DFT results

Q: What does HSE06 give for substitutional N on the O site in amorphous In-Ga-O (In:Ga = 1:2) (on O site, pre-defect bond distances to Ga/In/In = 1.83/2.06/2.15 Å) (remark: a learned potential made the glass; not checked against measurements, and a related check on crystals missed; a single hole may be bound too weakly; one site in one model)?
A: The effective two-electron correlation energy (U_eff) is -1.12 eV.

Task: estimate the rev-vdW-DF2 result for the band of the Si-Si stretch of SiH3 bonded to Si (mixed with the motion of the slab's own bonds; one mode per cell) at the reacting site after the step SiH4(g) → SiH3* + H* (at an adatom and the nearest rest atom (bare Si and bare Si)) on clean Si(111)-2×2 with adatoms (cell area 1.5 nm²) (remark: not checked against measurements; the product may have lower forms).
Answer: I_IR per cell (E ⊥ surface) 0.1 km/mol

Q: What does LDA give for rutile TiO2 ((110) film clamped to the lattice of WO2, space group Imma) (remark: not checked against measurements)?
A: The elastic strain energy relative to the stress-free state is 182.3 meV per formula unit, the mean of the two in-plane principal stresses (tension taken as positive) is -6.8 GPa, the in-plane strain imposed via the basal lattice parameter (positive = tensile) is 6.77 % and the c-parameter misfit strain imposed on the film plane (+ tensile, − compressive) is -5.62 %.

Q: What does r2SCAN+rVV10 on rev-vdW-DF2 geometries give for an ordered monolayer of the phosphonic acid C11H26NO3P (R-PO(OH)2 → RPO3H* + ½ H2, R = 11-aminoundecyl) on pristine (0001) facet of Ru (4.54 × 10¹⁴ molecules/cm², 2 per cell) (remark: not checked against measurements)?
A: The per-molecule reaction energy ΔE_r (from the uncoated surface and gaseous reactant, ΔE_r < 0 favorable) is -3.41 eV and the bare-surface work function Φ_0 is 5.16 eV.

Q: What does rev-vdW-DF2 give for an interstitial O atom beneath the Pt(111) surface (most stable subsurface site within 2.15 Å of the surface, 2.1 O per nm²)?
A: The frequency ν of the softest of the three localized O modes with the host held fixed is 393 cm-1, the O vibrational frequency (second highest of three modes, frozen lattice) is 476 cm-1 and the O local vibrational mode (LVM) frequency, highest of three, host frozen is 479 cm-1.

Q: What does ωB97M-V/SMD//B3LYP-D4 with no outer waters give for the aqueous conversion of [Co(H3SiO4)(OH)(H2O)4] (octahedral, quartet, ligand bound by 1 O, protonated at O ×3) to [Co(H3SiO4)(OH)(H2O)3] (trigonal bipyramidal, quartet, ligand bound by 1 O, protonated at O ×3) (balanced by liquid water; ligand, in any protonation state: silicate) (remark: not checked against measurements)?
A: The standard Gibbs energy change at 25 °C is 4.1 kJ/mol.

Q: What does scalar-relativistic r2SCAN give for the boron–xenon neutral-atom pair in isolation (lowest-energy state found, μ > 0 for Xe(δ+) polarity)?
A: The electric dipole moment μ(r = 0.15 Å) is 3.24 D, the electric dipole moment μ(r = 0.2 Å) is -2.84 D, the electric dipole moment μ(r = 0.25 Å) is -2.82 D, the electric dipole moment μ(r = 0.3 Å) is -3.25 D, the electric dipole moment μ(r = 0.35 Å) is 3.12 D and the electric dipole moment μ(r = 0.4 Å) is 2.78 D.

Q: What does transition-state theory on optB88-vdW//r2SCAN+rVV10 give for the reaction O-H* + MoOF4 → O-MoF4(OH)* on amorphous SiO2 with 4.1 OH per 100 Å² of surface (surface cell area 1.45 nm², p = 10 Pa) (remark: r2SCAN+rVV10 missed its lab check on sticking probabilities; one patch of a glass that a learned potential made; the slab has a lower form; with estimated vibrations)?
A: The log k (base 10, k in s⁻¹) for the surface reaction from the adsorbed state at 250 °C is 7.1.